DFT results

## MnFePtNi intermetallic in Pmmm, orthorhombic
DFT (LDA) results
remark: doubtful: it includes the strain energy of another functional's geometry
heat of formation: -0.1 eV per atom

## ordered ZrTe1.25S0.75 in Cm, monoclinic
DFT (LDA) results
remark: doubtful: it includes the strain energy of another functional's geometry
heat of formation: -1.2 eV per atom